DFT results

ZrMoN2 in P31m, neutral Zr-on-Mo antisite (6-fold site), 36-atom cell, from the pure elements by PBEsol -> formation energy -2.41 eV
Pd3Al in I4/mcm, tetragonal, neutral vacant aluminum site, 32-site supercell, μ_Al at the Al-rich limit by PBEsol -> formation energy 4.05 eV
SnGe5 in P63mc, hexagonal, neutral lithium at an interstitial site, 48-site supercell, μ_Ge at the Ge-rich limit by OFR2 (remark: doubtful: it includes the strain energy of another functional's geometry) -> formation energy -0.16 eV
Mo2Ir3B5 in Imm2, orthorhombic, neutral carbon at an interstitial site, pure-element reservoirs, 50-atom supercell by HSE06 (remark: doubtful: it includes the strain energy of another functional's geometry) -> formation energy 3.37 eV
ScZrRu2 in Fm-3m, cubic, neutral vacant ruthenium site, pure-element reservoirs, 32-atom supercell by r²SCAN -> formation energy 2.08 eV
ordered Mg0.25Zn0.75Pd in P4/mmm, tetragonal, neutral palladium-on-zinc antisite defect (site 2 of 3), pure-element reservoirs, 32-atom supercell by vdW-DF2 (remark: doubtful: it includes the strain energy of another functional's geometry) -> formation energy 0.36 eV
CaAg2Zn9 in C2/m, neutral Zn vacancy (site 2 of 3), 36-atom cell, from the pure elements by HSE06 (remark: doubtful: it includes the strain energy of another functional's geometry) -> formation energy 0.70 eV
LaGaSe2 in C2, neutral La vacancy, 32-atom cell, from the pure elements by PBEsol -> formation energy 5.66 eV
ZrCuGa in F-43m, neutral Zr-on-Ga antisite, 48-atom cell, from the pure elements by r2SCAN+SOC -> formation energy 4.09 eV
La2AsSe in R-3m, rhombohedral, neutral oxygen at an interstitial site, pure-element reservoirs, 28-atom supercell by r²SCAN -> formation energy -4.23 eV
Nb2CuSn in P4/mmm, tetragonal, neutral vacant niobium site, pure-element reservoirs, 32-atom supercell by optPBE-vdW (remark: doubtful: it includes the strain energy of another functional's geometry) -> formation energy 1.00 eV
Hf6CuAs2 in P31m, trigonal, neutral hafnium-on-arsenic antisite defect, pure-element reservoirs, 27-atom supercell by PBEsol -> formation energy 3.99 eV